single gas-phase pair of neutral Ca atoms, lowest electronic state found, relative to the separate atoms | scalar-relativistic PBE0 (remark: not checked against measurements) | pair potential V(r) at r = 1.1 Å: 65.17 eV | pair potential V(r) at r = 1.2 Å: 45.85 eV | pair potential V(r) at r = 1.3 Å: 32.69 eV | pair potential V(r) at r = 1.4 Å: 23.48 eV | pair potential V(r) at r = 1.5 Å: 16.99 eV | pair potential V(r) at r = 1.6 Å: 12.42 eV
reaction SiF* → F* + Si* on Si-terminated C49-TiSi2(021) (axes a < c < b) | RPBE//rev-vdW-DF2 (remark: not checked against measurements) | reaction energy for separately adsorbed reactants and products: 0.35 eV
the gas-phase reaction MoH2Cp2 + B(OH)(OSiH3)2 → MoH(OB(OSiH3)2)Cp2 + H2, second reactant: a molecular model of boron's hydroxyl; surface modeled: silica | ωB97M-V//ωB97X-D3(BJ) (remark: not checked against measurements) | enthalpy of the singlet transition state relative to the separated reactants at 298 K: 167.9 kJ/mol
aqueous-phase hydrolysis of the Si-O linkage by H$_{3}$O⁺ in the Si(OH)$_{2}$F-OSi(OH)$_{3}$ cluster representing SiO$_{2}$, 3 further explicit waters, etchant at 1 mol/L, associative path | ωB97M-V/SMD//B3LYP-D4 (remark: this method missed its lab check; probably too high, as the hydronium must stay beside the bond) | gas-phase electronic energy component of the Gibbs free energy of activation at 25 °C: 15.0 kJ/mol | continuum solvation contribution to the Gibbs energy of activation at 25 °C: -25.7 kJ/mol | ΔZPE term of the free-energy barrier ΔG‡ at 25 °C: 23.3 kJ/mol | thermal enthalpy component of the free energy barrier at 25 °C: -10.8 kJ/mol | entropic contribution (−TΔS‡) to the Gibbs free energy of activation at 25 °C: 79.0 kJ/mol